Simulation summary

* wurtzite-type ZnO, σij = 0 for all components: hybrid DFT (HSE06) (remark: this method missed its lab check) calculated band gap 2.53 eV
* gaseous SeCl(OSiMe3): PBE0-D3(BJ) Se-Cl distance (centre to ligand) 2.165 Å, Se-O distance (centre to ligand) 1.762 Å, intrinsic atomic orbital charge on the central Se 0.54 e, Bader charge on the central Se 0.82 e
* SrZn11 in I41/amd, r2SCAN structure: PBEsol + Boltzmann transport with a constant relaxation time (remark: the same calculation in r2SCAN missed its lab check on Hall coefficients for a constant mean free path; the mean Hall coefficient's sign depends on the scattering that is assumed) ordinary weak-field Hall coefficient at 295 K (negative if electron-like) (field along a) -1.10 ×10⁻¹⁰ m³/C, ordinary weak-field Hall coefficient at 295 K (negative if electron-like) (field along c) -1.49 ×10⁻¹⁰ m³/C, ordinary weak-field Hall coefficient at 295 K (negative if electron-like) (averaged over directions) -1.23 ×10⁻¹⁰ m³/C
* amorphous fluorinated silicon oxide (SiOF) with 7 at.% fluorine (simulation cell Si36F8O68), one triplet O2 molecule, at rest in the lowest-energy site of one cell, centered 3.02 Å from the nearest atom of the pristine glass, shortest contact O–F 2.91 Å: r²SCAN+rVV10 (remark: the glass is a bond-switching model; the search can miss sites where the gas takes an electron or reacts) harmonic wavenumber of the guest with the glass held still (highest mode) 1630 cm-1, harmonic wavenumber of the guest with the glass held still (2nd highest mode) 90 cm-1, harmonic wavenumber of the guest with the glass held still (3rd highest mode) 70 cm-1, harmonic wavenumber of the guest with the glass held still (4th highest mode) 60 cm-1, harmonic wavenumber of the guest with the glass held still (5th highest mode) 50 cm-1, harmonic wavenumber of the guest with the glass held still (6th highest mode) 30 cm-1
* the reaction SiFN(CH3)2* → N(CH3)2* + SiF* on Si-terminated TaSi2(10-12): RPBE//rev-vdW-DF2 activation barrier from the adsorbed reactant 0.30 eV
* the gas-phase dissociative electron attachment e⁻ + nOctSH → CH3CH2CH2CH2CH2CH2CH2CHSH⁻ + H, parent molecule: 1-octanethiol: B2GP-PLYP-D3(BJ)//ωB97X-D3(BJ) (remark: not checked against measurements) thermochemical threshold energy at 0 K 3.31 eV
* amorphous sp²-bonded BN, over 5 cells of 132 atoms: r²SCAN+rVV10 (remark: the glass is a bond-switching model) density 2.12 g/cm³
* initially clean Al(111) after adsorption of 3.6 H atoms per nm², reaction H(g) → H(surface), cell area 0.83 nm²: rev-vdW-DF2//r²SCAN+rVV10 (remark: r2SCAN+rVV10 missed its lab check) mean reaction energy (from zero up to this coverage) -2.18 eV